According to HSE06, Zr on Hf's site next to a vacancy of O in monoclinic HfO2 in P21/c (charge +1, spin 1/2, on the O site with 3 Hf at a mean 2.08 Å, about C1 symmetry, nucleus: Hf with 6 O at 2.03 to 2.16 Å, 4.1 Å from the atom with the most spin) has a Voronoi spin population of the atom of 0.169 electrons, a s contribution to the site's PAW-sphere spin magnetisation of 0.003 electrons, a PAW-sphere p spin population of the atom of 0.005 electrons and a d-projected spin magnetization within the atom's PAW sphere of 0.052 electrons.